Y2S3 (Fddd), -2% biaxial strain in the (001) plane
functional: r2SCAN meta-GGA
calculated band gap Eg: 2.0 eV
experiment: unstrained Y2S3 (monoclinic, P21/m): band gap = 2.58 eV

RbCr5S8 (C2/m), +1.5% biaxial strain in the (001) plane, other dimensions held
functional: PBEsol+DMFT
calculated band gap Eg: 1.0 eV